1. Zn$_2$Mg$_2$S$_3$Se (Cm), under +1.6% of biaxial strain in the (10-10) plane (on the ordered crystal's own axes): GGA-PBE computed maximum gap around the Fermi energy 1.873 eV, computed energy gap between occupied and unoccupied states 1.873 eV